Calculated properties

formula & symmetry & case & functional & remark & result \\
\hline
Ba2ZnUO6 & Fm-3m & - & HSE06 hybrid DFT & - & volume per atom 15 Å3/atom \\
Pb2AuO2I & R-3m & - & DFT-LDA & without LO-TO splitting & maximum zone-center phonon frequency (no LO-TO splitting) 574 cm⁻¹ \\
Rb2LiNF6 & Fm-3m, No. 225 & - & HSE06 hybrid DFT & - & calculated band-gap energy 4.1 eV \\
LaY3Ge2Mo2O16 & C2, No. 5 & +3% biaxial strain in the (010) plane, other dimensions held & DFT (PBEsol) & - & E(ε) − E(0) 23.04 meV atom⁻¹; mean in-plane stress (negative in compression) 9.386 GPa \\
Ca5Au4In intermetallic & P4/mmm, No. 123 & - & SevenNet-0 (machine-learned potential) & - & Hill shear modulus 15.60 GPa; E_Hill 42.01 GPa; elastic stiffness c11 65.74 GPa; elastic stiffness c12 35.57 GPa; elastic stiffness c13 37.33 GPa; elastic stiffness c33 59.05 GPa \\
HfZr6In intermetallic & Amm2, No. 38 & +1.6% uniaxial strain along [001] & r2SCAN meta-GGA & - & average DOS within approximately ±0.4 eV of the Fermi level 1.167 states/eV per atom; E(ε) − E(0) 1.993 meV atom⁻¹; uniaxial stress (+ tensile, − compressive) 1.614 GPa \\
CaLiGa3 intermetallic & I-4m2, No. 119 & - & r2SCAN meta-GGA & - & average DOS within approximately ±0.2 eV of the Fermi level 0.328 states/eV per atom; Hill shear modulus 37.34 GPa; E_Hill 90.56 GPa; elastic stiffness c11 104.8 GPa; elastic stiffness c12 15.55 GPa; elastic stiffness c13 32.69 GPa \\
Cs2PtBi2 intermetallic & Cmcm, No. 63 & on the lattice of Cs2PtSb2 & LC-ωPBE & - & calculated band-gap energy 4.9 eV \\